* Li4AsI in I41/amd, nonmagnetic calculation: DFT-r2SCAN energy of formation -0.97 eV per atom
* KBiHf2O6 in R3: DFT-PBE energy of formation -2.63 eV per atom
* LiMnZnAs2 in I-4: DFT-r2SCAN energy of formation -0.42 eV per atom
* LiSrAs in P-6m2: r2SCAN+rVV10 energy of formation -1.12 eV per atom
* Ba2SrWO6 in R-3: DFT-r2SCAN energy of formation -2.99 eV per atom
* BaFeBO4 in P312: r2SCAN+U energy of formation -2.51 eV per atom
* LiMnGeF7 in C2: r2SCAN+rVV10 energy of formation -2.88 eV per atom
* La3Ce4Th4 in I4/mmm: DFT-r2SCAN energy of formation 0.05 eV per atom
* zinc molybdate (ZnMoO4) in P63mc: DFT-r2SCAN energy of formation -1.94 eV per atom [observed: ZnMoO4 (P-1): formation enthalpy = -1.9687 eV/atom]
* Hf4Os7Ge6 in Im-3m: DFT-PBE energy of formation -0.42 eV per atom
* UV2O6 in P-31m: r2SCAN+U energy of formation -2.83 eV per atom
* Rb2Au2Hg in Ibam: DFT-PBE energy of formation -0.24 eV per atom